First-principles data

PBEsol predicts that Sc$_{2}$AlIn$_{3}$N$_{6}$ (space group P2/m) (remark: doubtful: the cell and its end members may not have kept one structure) has an enthalpy of mixing ΔH$_{mix}$ from the P2/m end members ScInN$_{2}$ and AlInN$_{2}$ of 18.33 meV atom⁻¹.